Ti3Sc2N4 in No. 164, (0001) biaxial strain, ε∥ = +2%, ε⊥ = 0 by r2SCAN meta-GGA → mean density of states in a window of roughly ±0.2 eV centred on EF 0.419 states/eV per atom, strain energy per atom 14.00 meV per atom, mean biaxial stress (tension positive) 10.03 GPa
PtNi7Ge4 in P-3m1 by optB88-vdW (remark: doubtful: it includes the strain energy of another functional's geometry) → formation enthalpy -0.23 eV per atom
LiScNbCoCu2Al3 in Pm by DFT (PBEsol) → formation enthalpy -0.25 eV per atom
U2OsC2 in I4/mmm, +3.6% biaxial strain in the (001) plane by DFT (PBEsol) → mean density of states in a window of roughly ±0.2 eV centred on EF 1.583 states/eV per atom, largest local spin magnetic moment μ_spin 0.154 μ_B, strain energy per atom 43.86 meV per atom, mean biaxial stress (tension positive) 12.86 GPa